Computed values

1. amorphous In-Ga mixed oxide with a molar In-to-Ga ratio of 1:1, O atom (bonded to 2 In and 1 Ga; 2.76 Å from the defect) at interstitial H (charge -1; as a hydroxyl; nearest metals Ga at 2.3 Å, Ga at 2.6 Å, In at 2.6 Å, Ga at 2.7 Å and In at 2.7 Å): DFT (r2SCAN) (remark: such values missed their lab check; a learned potential made the glass; metals trap two of the electrons, and in HSE06 such forms are almost never as stable as charge +1; includes a lasting rearrangement of the glass) quadrupole coupling C_Q of ¹⁷O 5.88 MHz, field-gradient asymmetry η 0.32
2. amorphous In-Ga-Zn oxide (In:Ga:Zn = 5:1:3), In atom (with a share of the trapped electrons; neighbours O at 2.11, 2.34, 2.43 and 2.64 Å; nearest metal In at 2.97 Å; 1.62 Å from the defect) at an O vacancy holding one H (charge -1; as H on metal; the missing O was bonded to 3 In and 1 Zn; nearest metals In at 1.6 Å, In at 2.0 Å, Zn at 2.1 Å, In at 2.7 Å and In at 3.4 Å): HSE06 ΔSCF on r²SCAN geometries (remark: not checked against measurements; a learned potential made the glass; it may ionize in a larger cell; metals trap two of the electrons, and in HSE06 such forms are almost never as stable as charge +1; without the cell's charged background, about 0.2 eV higher per unit of positive charge) core-level In 3d binding-energy shift (relative to its element's mean in the defect-free film) -0.02 eV
3. a single Cu adatom on monolayer h-BN under 3% of biaxial tension: rev-vdW-DF2 (remark: the same calculation in r2SCAN+rVV10 missed its lab check on barriers) hopping diffusion barrier in the easiest direction 0.092 eV
4. gallium arsenide GaAs [F-43m, cubic], Ti_Ga substitutional defect at a 90° Shockley partial with Ga core, Burgers vector 1/6⟨112⟩, line along ⟨110⟩, glide plane (111), core structure: glide set, with the double-period reconstruction, one defect per 16.0 Å of line: DFT (r2SCAN) (remark: this method missed its lab check in Si) binding energy to the dislocation (positive if they attract, Fermi level 0.21 eV above the valence band) 0.61 eV, binding energy to the dislocation (positive if they attract, Fermi level 0.82 eV above the valence band) 0.48 eV